Formula; Symmetry; Method; Wavenumber of the lowest-lying optical phonon at the Brillouin zone centre (negative if imaginary) [1/cm]
kieserite-type H2MgO5Se; C2/c; GGA-PBEsol; 63.62